DFT results

Compound	Symmetry	Method	Remark	Result
Ca₂MnAs₂	Ibam	r2SCAN	-	distance between the nearest manganese and arsenic atoms 2.53 Å; distance between the nearest calcium and arsenic atoms 2.97 Å
Sc₄RhAl₁₂	Im3̄m	r2SCAN	metallic, and in good metals electrons carry most of the heat	K/G 1.46; P-wave velocity V_P 7.42 km/s; transverse speed of sound 4.44 km/s; average elastic wave velocity v_m 4.92 km/s; Debye temperature T_D 567 K; minimum lattice thermal conductivity 1.4 W/(m·K)